Q: What does HSE06 on r2SCAN geometries give for an O atom (bonded to 2 In, 1 Ga and 1 Zn at 1.87 to 2.50 Å) in amorphous InGaZnO4 of low density (5.53 g/cm³) (defect-free, quenched sample 6) (remark: such values missed their lab check; a learned potential made the glass)?
A: The NQCC C_Q for ¹⁷O is -2.92 MHz.